compound & system & functional & remark & result \\
\hline
gas-phase reaction [In(NH2)3]2 → 2 In(NH2)3 & - & CCSD(T)//PBE0-D3(BJ) & not checked against measurements & ΔH_298K of dissociation 195.5 kJ/mol \\
the gas-phase reaction [BiI3]2 → 2 BiI3 & - & ωB97M-V//PBE0-D3(BJ) & not checked against measurements & ΔH_298K of dissociation 46.3 kJ/mol; reaction free energy at 298 K and 1 bar -7 kJ/mol; reaction free energy at 500 K and 1 bar -48 kJ/mol; reaction free energy at 700 K and 1 bar -89 kJ/mol \\
gas-phase reaction [Ag(iPr-amd)]2 → 2 Ag(iPr-amd) & iPr-amd: N,N'-diisopropylacetamidinato & ωB97M-V//PBE0-D3(BJ) & not checked against measurements & ΔH_298K of dissociation 292.3 kJ/mol; reaction free energy at 298 K and 1 bar 220 kJ/mol; reaction free energy at 500 K and 1 bar 171 kJ/mol; reaction free energy at 700 K and 1 bar 122 kJ/mol \\
the gas-phase reaction [TaF5]2 → 2 TaF5 & - & r²SCAN-D4//PBE0-D3(BJ) & not checked against measurements & ΔH_298K of dissociation 100.7 kJ/mol \\